Calculated properties

r²SCAN gives ZrPt5As (space group P4/mmm) an electrons per atom (filled shells, Zr 4d) of 2.8, a band centre from the Fermi level (filled shells, Zr 4d) of -4.32 eV, an electrons per atom (filled shells, Pt 5d) of 8.9, a band centre from the Fermi level (filled shells, Pt 5d) of -4.07 eV, an electrons per atom (filled shells, As 4s) of 1.7 and a band centre from the Fermi level (filled shells, As 4s) of -12.77 eV.